First-principles data

Sn3CdSe4 [P4/mmm] (shear strain of +3% between the [100] and [001] directions) was studied in HSE03, where its near-Fermi-level density of states (DOS, window half-width ≈ 0.2 eV) equals 0.059 states/eV per atom, its E_strain equals 1.350 meV/atom and its τ_shear equals 0.543 GPa.